{"compound": "Cs4Sn3PbBr12", "space_group": "Im-3m", "method": "DFT-LDA", "remark": "doubtful: it includes the strain energy of another functional's geometry", "mixing energy relative to CsPbBr3 and CsSnBr3 in the Pm-3m structure [meV atom⁻¹]": 0.729}